Simulation summary

compound  system  theory  remark  ¹⁷O NMR quadrupolar coupling parameter C_Q [MHz]  quadrupole asymmetry parameter η
a-InGaZnO4 at a low density of 5.53 g/cm³  O atom (bonded to 1 In, 1 Ga and 2 Zn; 2.67 Å from the defect) at interstitial H (charge +1; as a hydroxyl; nearest metals Zn at 2.4 Å, In at 2.6 Å, In at 2.7 Å, Ga at 2.9 Å and In at 3.4 Å)  DFT (r2SCAN)  such values missed their lab check; a learned potential made the glass; includes a lasting rearrangement of the glass  3.65  0.46